First-principles data

monoclinic Co2Pt5IrSi8 [Cm] by LDA => near-Fermi-level density of states (DOS, window half-width ≈ 0.4 eV) 0.225 states/eV per atom
tetragonal ordered Cu2Ge0.5Si0.5O4 [I-4] by SevenNet-0 (machine-learned potential) (remark: doubtful: it relaxed to a cell whose proportions differ from the given one's by over 8%) => elastic constant C44 27.69 GPa
hexagonal MoN [P63/mmc] by vdW-DF-cx (remark: doubtful: it includes the strain energy of another functional's geometry) => enthalpy of formation -0.64 eV per atom [experimental value: MoN (phase not stated): formation enthalpy = -17 kcal/mol]
NbWMo2S8 [Pmm2], +3% shear strain between [100] and [001] by rev-vdW-DF2 => near-Fermi-level density of states (DOS, window half-width ≈ 0.4 eV) 0.301 states/eV per atom, E(ε) − E(0) 3.940 meV per atom, shear stress 2.365 GPa
orthorhombic K2Zn3P2Br2 [Ima2] by GGA-PBE => enthalpy of formation -0.75 eV per atom
monoclinic Mg2CdZn3O6 [Cm], [001] axis strained uniaxially by -0.75% by MACE-MPA-0+D3(BJ) (machine-learned potential) => V/N 12.7 Å^3/atom
CoNiSn2 [Pmma] by SevenNet-0 (machine-learned potential) => V/N 17.3 Å^3/atom
trigonal Pt4CoAl3 [P3m1] by r²SCAN (remark: doubtful: it includes the strain energy of another functional's geometry) => enthalpy of formation -0.56 eV per atom